Pd in bcc Mo at the Σ = 3 symmetric tilt boundary, GB plane (112), rotation axis [1-10], substitutional at the most open Mo site, one solute per 0.73 nm²; r2SCAN (remark: this method missed its lab check); segregation energy from a substitutional site in bulk Mo (negative if bound): -0.43 eV
amorphous In-Ga-Zn oxide (In:Ga:Zn = 1:4:1), O atom (bonded to 2 Ga and 1 Zn; 2.88 Å from the defect) at an O vacancy holding one H (charge -1; as H on metal; the missing O was bonded to 3 Ga; nearest metals Ga at 1.8 Å, Ga at 2.0 Å, Ga at 2.3 Å, In at 2.8 Å and Ga at 2.9 Å); LAK on r2SCAN geometries (remark: such values missed their lab check; a learned potential made the glass; metals trap two of the electrons, and in HSE06 such forms are almost never as stable as charge +1; includes a lasting rearrangement of the glass); quadrupole coupling C_Q of ¹⁷O: 5.14 MHz
β-Si3N4(0001) with 6.0 NH2 and 6.0 NH per nm², reaction Hf-N-H* + AlCl3 → Hf-N-AlCl2* + HCl (next cycle's ligand exchange; following N-H* + HfCl4 → N-HfCl3* + HCl and then N-HfCl3* + NH3 → N-HfCl2(NH2)* + HCl and then N-HfCl2(NH2)* + NH3 → N-HfCl(NH2)2* + HCl and then N-HfCl(NH2)2* + NH3 → N-Hf(NH2)3* + HCl; the grafted Hf is bonded to one N and two NH2 of the surface), 1.50 nm² cell; transition-state theory on rev-vdW-DF2//r2SCAN+rVV10 (remark: r2SCAN+rVV10 missed its lab check on barriers; the products lie above the transition state; the saddle may be that of another motion); log10 of the rate constant of crossing the barrier in s⁻¹ (from the adsorbed state, 100 °C): -0.6; log10 of the rate constant of crossing the barrier in s⁻¹ (from the adsorbed state, 200 °C): 2.3; log10 of the rate constant of crossing the barrier in s⁻¹ (from the adsorbed state, 300 °C): 4.3; log10 of the rate constant of crossing the barrier in s⁻¹ (from the adsorbed state, 400 °C): 5.6
HPO4²⁻ binding to [In(H2O)6]³⁺ in water to give [In(HPO4)(H2O)5]⁺ with release of H2O, ligand, in any protonation state: phosphate; PBE0-D3(BJ)/SMD//B3LYP-D4 with 12 explicit outer waters (remark: the same calculation in ωB97M-V/SMD missed its lab check; the method's mean absolute error on like measurements is 2.2 log units); log10 of the binding constant at 25 °C: 8.1
Fe3Al2Si4 (Cmcm), r2SCAN structure, axes a < c < b; LAK + Boltzmann transport with a constant mean free path (remark: not checked against measurements); transverse orbital magnetoresistance Δρ/ρ (averaged over three axes, with field times mean free path at 100 T nm): 0.50 %; transverse orbital magnetoresistance Δρ/ρ (averaged over three axes, with field times mean free path at 1000 T nm): 34 %; longitudinal orbital magnetoresistance Δρ/ρ (averaged over three axes, with field times mean free path at 100 T nm): 0.12 %; longitudinal orbital magnetoresistance Δρ/ρ (averaged over three axes, with field times mean free path at 1000 T nm): 4.4 %
amorphous InGaZnO4 cooled from the melt at 3 K/ps, Zn atom (bonded to 4 O; 3.16 Å from the defect) at interstitial H (charge -1; as a hydroxyl; nearest metals Ga at 2.6 Å, Ga at 2.6 Å, Zn at 3.1 Å, Zn at 3.1 Å and Zn at 3.2 Å); LAK on r2SCAN geometries (remark: such values missed their lab check; a learned potential made the glass; metals trap two of the electrons, and in HSE06 such forms are almost never as stable as charge +1; includes a lasting rearrangement of the glass); quadrupole coupling C_Q of ⁶⁷Zn: -20.0 MHz
MnO (100) surface, no adsorbates, reaction Mn* + BCl3(g) → [1 B in Mn's place, with 1 Cl adsorbed]* + MnCl2(g) at a top Mn atom (originally bonded to 5 O), surface area of 1.35 nm² per cell; HSE06-D3(BJ)//r2SCAN+rVV10 (remark: not checked against measurements); reaction energy of the conversion: -1.07 eV
sp²-bonded a-BN, reaction B-N + H2 → B-H + H-N of one molecule with one B-N bond, scission of a representative 1.45 Å bond, with 3 N around the attacked boron and 3 B around the leaving nitrogen, whose other bonds lie 116° and 130° from it; PBE0-D3(BJ) on r2SCAN+rVV10 geometries (remark: the same calculation in r2SCAN+rVV10 missed its lab check on reaction energies; the glass is a bond-switching model; the attacked bond doesn't fully break); reaction energy (from the free gas and the empty glass, negative if favourable): 0.00 eV